DFT results

PBEsol predicts that monoclinic ordered LiGaSe1.5Te0.5 [C2] (-2% biaxial strain in the (010) plane) has a lowest optical phonon at the zone centre (negative if imaginary) of 58.50 cm⁻¹, a mean electronic relative permittivity of 6.504 and a long-wavelength refractive index (mean over directions) of 2.550.
SevenNet-l3i5 (machine-learned potential) gives rhombohedral Cu2InN [R-3m] a bulk modulus of 99 GPa.
PBEsol gives rhombohedral ordered PbSi1.5Ge2.5 [R3m] (on the lattice of Sn2Si3Ge5) a density of states within about 0.2 eV of the Fermi level of 0.158 states/eV per atom.
HSE06 predicts that TaNi [P4/nmm] (-0.75% biaxial strain in the (001) plane) has a density of states within about 0.2 eV of the Fermi level of 0.409 states/eV per atom, a mean Fermi velocity of 5.809 10⁵ m/s, an energy relative to the unstrained cell of 1.909 meV/atom and a mean in-plane stress, positive in tension of -2.578 GPa.
HSE06 gives ω-Zr a density of states within about 0.2 eV of the Fermi level of 0.682 states/eV per atom and a mean Fermi velocity of 3.509 10⁵ m/s.
DD-RSH-CAM predicts that RbLiGa2S4 [I-4] has a calculated band gap of 4.33 eV.
LDA (VWN) gives rhombohedral ordered Sr0.5Ba0.5Br [R-3m] (on the lattice of SrCaBr2) a density of states within about 0.2 eV of the Fermi level of 0.720 states/eV per atom and a mean Fermi velocity of 3.607 10⁵ m/s.
r2SCAN predicts that tetragonal PbO2 [I41/amd] (+3% biaxial strain in the (100) plane, other dimensions held) has a lowest optical phonon at the zone centre (negative if imaginary) of 81.76 cm⁻¹.
r2SCAN gives Mg2Cd3SSe4 [Imm2] a mean electron effective mass of 0.17 m_e.
r2SCAN-L predicts that orthorhombic MgGeAsP [I212121] has a hole mass (harmonic mean over directions) of 0.264 m_e and an energy of mixing from MgGeP2 and MgGeAs2 in the I-42d structure of 4.481 meV/atom.
HISS gives orthorhombic NaLiO [Cmmm] (remark: doubtful: the cell and its end members may not have kept one structure) an energy of mixing from Li2O and Na2O in the P42/mnm structure of 36.06 meV/atom.
HSE06 gives cubic Ti3SnH [Pm-3m] a calculated band gap of 0.00 eV.
BEEF-vdW gives monoclinic Li3PSe3S [Cm] a hole mass (harmonic mean over directions) of 1.189 m_e.
r2SCAN gives orthorhombic Cu2SiO3 [Cmc21] (remark: doubtful) a bulk modulus of 62 GPa.
PBEsol predicts that CuAl2-type AgIn2 has a formation energy of -0.05 eV/atom.
r2SCAN predicts that monoclinic AgHTe [P21/m] (on the lattice of NaHTe) (remark: without LO-TO splitting) has a highest zone-center phonon frequency of 1907 cm-1.